Calculated properties

Q: What does r2SCAN+rVV10, harmonic give for AgCsSe (space group P4/nmm)?
A: The r2SCAN rms vibrational amplitude of Ag per Cartesian direction at 298 K is 0.191 Å.

Task: estimate the r2SCAN+rVV10, harmonic result for AgKSe (space group Cmcm) (element: Ag).
Answer: r2SCAN rms vibrational amplitude of Ag per Cartesian direction at 298 K 0.176 Å